r2SCAN predicts that a defect pair of H at an interstitial site and H at an interstitial site (H_{i}–H_{i}) in corundum (Al2O3) (charge +2, C1 symmetry, atom: the other of the defect's two H, with 1 O as neighbours) has a maximum eigenvalue of the atom's 3×3 on-site Hessian block (all other atoms frozen) of 37.0 eV/Å², an on-site IFC (intermediate axis, other atoms fixed) of 5.52 eV/Å², a minimum principal value of the onsite force-constant tensor Φii (all other atoms clamped) of 3.62 eV/Å² and a harmonic zero-point energy difference (H minus D) of 95 meV.
r2SCAN predicts that Al on Ga's site next to interstitial H in β-Ga2O3 in C2/m (charge +1, at a 6-fold site of Ga, Cs symmetry, atom: the defect's H, with 1 O as neighbours) has a maximum eigenvalue of the atom's 3×3 on-site Hessian block (all other atoms frozen) of 45.6 eV/Å², an on-site IFC (intermediate axis, other atoms fixed) of 3.69 eV/Å², a minimum principal value of the onsite force-constant tensor Φii (all other atoms clamped) of 1.21 eV/Å² and a harmonic zero-point energy difference (H minus D) of 89 meV.
r2SCAN gives P on Si's site next to interstitial C in 4H-SiC in P63mc (4H polytype, charge 0, Cs symmetry, atom: the defect's P, with 4 C as neighbours) a maximum eigenvalue of the atom's 3×3 on-site Hessian block (all other atoms frozen) of 46.3 eV/Å², an on-site IFC (intermediate axis, other atoms fixed) of 28.9 eV/Å² and a minimum principal value of the onsite force-constant tensor Φii (all other atoms clamped) of 28.3 eV/Å².
r2SCAN predicts that a defect pair of H at an interstitial site and H at an interstitial site (H_{i}–H_{i}) in zinc-blende GeSi (an ordered alloy, charge 0, C2v symmetry, atom: one of the defect's two H, with 1 H as neighbours) has a maximum eigenvalue of the atom's 3×3 on-site Hessian block (all other atoms frozen) of 29.0 eV/Å², an on-site IFC (intermediate axis, other atoms fixed) of 0.99 eV/Å², a minimum principal value of the onsite force-constant tensor Φii (all other atoms clamped) of 0.74 eV/Å² and a harmonic zero-point energy difference (H minus D) of 53 meV.
r2SCAN gives H at an interstitial site (H_{i}) in N2OSi2 in #36 (charge +1, C1 symmetry, atom: the defect's H, with 1 N as neighbours) a maximum eigenvalue of the atom's 3×3 on-site Hessian block (all other atoms frozen) of 36.9 eV/Å², an on-site IFC (intermediate axis, other atoms fixed) of 4.61 eV/Å², a minimum principal value of the onsite force-constant tensor Φii (all other atoms clamped) of 4.45 eV/Å² and a harmonic zero-point energy difference (H minus D) of 95 meV.
r2SCAN predicts that a defect pair of substitutional N and substitutional S (NSi–SSi) in diamond cubic Si in #227 (charge +1, C3v symmetry, atom: the defect's S, with 3 Si as neighbours) has a maximum eigenvalue of the atom's 3×3 on-site Hessian block (all other atoms frozen) of 9.66 eV/Å², an on-site IFC (intermediate axis, other atoms fixed) of 9.52 eV/Å² and a minimum principal value of the onsite force-constant tensor Φii (all other atoms clamped) of 5.46 eV/Å².
r2SCAN predicts that C on N's site next to interstitial O in β-Si3N4 in P63/m (charge +1, Cs symmetry, atom: the defect's O, with 1 C and 1 Si as neighbours) has a maximum eigenvalue of the atom's 3×3 on-site Hessian block (all other atoms frozen) of 95.7 eV/Å², an on-site IFC (intermediate axis, other atoms fixed) of 11.3 eV/Å² and a minimum principal value of the onsite force-constant tensor Φii (all other atoms clamped) of 5.60 eV/Å².
r2SCAN gives a P-for-Zn substitution (PZn) in wurtzite OZn (charge +3, C3v symmetry, atom: the defect's P, with 4 O as neighbours) (remark: further local modes may be missing) a maximum eigenvalue of the atom's 3×3 on-site Hessian block (all other atoms frozen) of 54.7 eV/Å², an on-site IFC (intermediate axis, other atoms fixed) of 54.4 eV/Å² and a minimum principal value of the onsite force-constant tensor Φii (all other atoms clamped) of 51.9 eV/Å².